Computed values

With PET-OMat-S (machine-learned potential), we obtain for OsNb3Zr [R3m, no. 160] (remark: without LO-TO splitting) a maximum zone-center phonon frequency (no LO-TO splitting) of 230 cm⁻¹.

Calculations on Zn2HgCdTe4 [Cm, no. 8] (ε_biax = +1% in the (001) plane, all other strains zero) with r2SCAN yield an E(ε) − E(0) of 1.842 meV per atom and a direction-averaged in-plane stress σ_ip (positive for tension) of 0.971 GPa.

With PBEsol, we obtain for In4Al2Sr3 [C2/m, no. 12] a bulk modulus of 39 GPa.

With r2SCAN+D3(BJ), we obtain for NO2 [P-1, no. 2] (at 6 gigapascals) (remark: doubtful) a hole eff. mass (directional harmonic avg.) of 1.045 m_0.